First-principles data

Task: estimate the DFT (r2SCAN) result for diffusion of interstitial S in calcium fluoride [Fm-3m, no. 225] (path: the lowest for long-range travel, charge +2) (remark: a rival form or path lies close; not checked against measurements).
Answer: migration energy E_m at ΔV/V_0 = -1.5% (hydrostatic) 1.244 eV, migration energy E_m at ΔV/V_0 = +1.5% (hydrostatic) 1.171 eV, lowest migration barrier over all orientations under -2% biaxial strain in the (001) plane 1.223 eV, lowest migration barrier over all orientations under +2% biaxial strain in the (001) plane 1.089 eV, activation energy for migration in the most favorable orientation, uniaxially stressed along [110] to -1% strain 1.145 eV and activation energy for migration in the most favorable orientation, uniaxially stressed along [110] to +1% strain 1.118 eV

Task: estimate the DFT (r2SCAN) result for Ar migration by the interstitial mechanism in θ-Al2O3 [C2/m] (path: the lowest for long-range travel along one line, charge 0) (remark: not checked against measurements).
Answer: migration energy E_m at ΔV/V_0 = -1.5% (hydrostatic) 0.347 eV, migration energy E_m at ΔV/V_0 = +1.5% (hydrostatic) 0.342 eV, diffusion barrier at -2% equibiaxial strain in the (001) plane 0.382 eV, diffusion barrier at +2% equibiaxial strain in the (001) plane 0.320 eV, E_m under [100] uniaxial stress at -1% strain 0.317 eV and E_m under [100] uniaxial stress at +1% strain 0.367 eV

Q: What does DFT (r2SCAN) give for vacancy-mediated Bi diffusion on the C sublattice in cubic diamond (carbon) (path: the lowest for long-range travel, charge -1) (remark: depends on the cell's size; a rival form or path lies close; this method missed its lab check)?
A: The migration energy E_m at ΔV/V_0 = -1.5% (hydrostatic) is 10.722 eV, the migration energy E_m at ΔV/V_0 = +1.5% (hydrostatic) is 10.204 eV, the lowest migration barrier over all orientations under -2% biaxial strain in the (001) plane is 10.19 eV, the lowest migration barrier over all orientations under +2% biaxial strain in the (001) plane is 9.430 eV, the activation energy for migration in the most favorable orientation, uniaxially stressed along [110] to -1% strain is 10.251 eV and the activation energy for migration in the most favorable orientation, uniaxially stressed along [110] to +1% strain is 10.369 eV.